Computed values

With HSE06 on r2SCAN geometries, we obtain for a Ga atom (neighbours O at 1.79, 1.81, 1.84 and 1.84 Å; nearest metal In at 2.97 Å; 2.38 Å from the defect) at interstitial H (charge +1; as a hydroxyl; nearest metals Ga at 2.4 Å, Zn at 2.6 Å, Ga at 3.2 Å, In at 3.2 Å and Ga at 3.4 Å) in amorphous InGaZnO4 of low density (4.75 g/cm³) (remark: such values missed their lab check; a learned potential made the glass; includes a lasting rearrangement of the glass) a quadrupole coupling C_Q of ⁷¹Ga of 16.1 MHz and a field-gradient asymmetry η of 0.75.